Computed values

w-aluminium nitride, $\mathrm{Ge_{N}}$ defect, spin magnetic moments of 2 and 1 μB in charge states +1 and 0, respectively
functional: r²SCAN + one-dimensional multiphonon theory with HSE06 coupling
remark: from an extrapolated curve; other routes probably dominate; depends on where the coupling is taken; such values missed their lab check badly, and real capture can be far faster
direct multiphonon capture cross-section at 300 K (hole capture at charge 0): 9.8e-20 cm²

aqueous conversion of [In(H3SiO4)(OH)(H2O)4]⁺ (octahedral, singlet, ligand bound by 1 O, protonated at O ×3) to [In(H3SiO4)(OH)(H2O)3]⁺ (square pyramidal, singlet, ligand bound by 1 O, protonated at O ×3), balanced by liquid water; ligand, in any protonation state: silicate
functional: ωB97M-V/SMD//B3LYP-D4 with no outer waters
remark: not checked against measurements
standard Gibbs energy change at 25 °C: 19.5 kJ/mol

amorphous InGaZnO4 of low density (5.53 g/cm³), Ga atom (bonded to 4 O; 3.95 Å from the defect) at an O vacancy (charge +2; the missing O was bonded to 1 Ga and 3 Zn; nearest metals Ga at 2.3 Å, Zn at 2.6 Å, Zn at 3.1 Å, Zn at 3.5 Å and Ga at 3.6 Å)
functional: LAK on r²SCAN geometries
remark: such values missed their lab check; a learned potential made the glass
quadrupole coupling C_Q of ⁷¹Ga: 26.5 MHz

CaPdIn$_{4}$ in Cmcm, orthorhombic, crystal structure from r2SCAN, cell edges a, c, b in order of increasing length
functional: HSE06
ballistic conductance per area (across the (111) plane): 0.502 ×10¹⁵ S/m²